Calculated properties

crystal & space group & system & method & remark & result \\
\hline
AsFe2Ni & I4/mmm & phosphorus dopant on an arsenic site (PAs), 1 in 9 & PBEsol & - & density of states within about 0.4 eV of the Fermi energy 0.891 states/eV per atom; spin polarisation of the electronic states near the Fermi level -39.16 %; net spin magnetic moment per cell 45.11 Bohr magnetons; highest spin magnetic moment among all atomic sites 2.334 Bohr magnetons \\
GeHf4Si & I422 & - & vdW-DF-C09 & - & density of states within about 0.4 eV of the Fermi energy 0.457 states/eV per atom \\
Al4As3GaP2 & R3m & - & DD-PBE0 & - & calculated largest E_g near the Fermi energy 1.875 eV; calculated highest occupied to lowest unoccupied eigenvalue gap 1.875 eV \\
D022 vanadium trialuminide & - & yttrium dopant on a vanadium site (Y_V), 1 in 9 & r²SCAN+SOC & doubtful: it includes the strain energy of another functional's geometry & substitution energy 1.41 eV \\
Hf2ScTiZr4 & P4/mmm & neutral titanium-on-scandium antisite (TiSc), 32-atom cell, from the pure elements & PET-MAD-S 1.6 (machine-learned potential) & - & E_form 0.11 eV \\
AgAsCu2S4 & Pmn21 & - & r2SCAN & doubtful & hole effective mass (harmonic mean over directions) 0.317 m0 \\
F2NiS6 & C2/m & - & TASK & not the ground state & average electron effective mass 1.38 m0 \\
C4Ge3Si & Cm & - & HSE06 & - & calculated direct gap E_g,dir 0.462 eV \\
Cr3Cu2SbSe8 & R-3m & neutral vacant copper site (VCu), 28-atom cell & PBEsol+DMFT & - & max. long-lived d moment (PM state) 3.211 Bohr magnetons; largest unscreened (instantaneous) d-shell local moment 3.436 Bohr magnetons \\
Ru3Ta3Ni2 & P4mm & - & PBEsol & - & volume 14.3 Å³ per atom \\
Zn2SnSe3S & Cm & - & HSEsol & - & energy at which optical absorption first reaches 10 per micrometre 2.755 eV; reflectance at 589 nm 22.22 %; n(589 nm) 2.771; k at 589 nm 0.171; n(193 nm) 2.283; k at 193 nm 1.818 \\
(10-10) strontium zincate surface & P3121 & 16.3 Å film & HISS & - & ionization energy 5.69 eV \\